DFT results

low-density non-crystalline InGaZnO4 (mass density 4.75 g/cm³), O atom (bonded to 3 Ga at 1.85 to 1.93 Å), undefected host, quenched structure no. 2 | r²SCAN (remark: such values missed their lab check; a learned potential made the glass) | oxygen-17 quadrupolar coupling C_Q: 5.19 MHz | asymmetry parameter η of the electric field gradient tensor: 0.77